{"formula": "La-Y-Ag compound La2YAg2", "sg": "P4/mbm", "xc": "r2SCAN", "reflectivity for light of wavelength 450 nm [%]": 46, "reflectivity for light of wavelength 550 nm [%]": 59, "reflectivity for light of wavelength 633 nm [%]": 61, "reflectivity for light of wavelength 650 nm [%]": 62}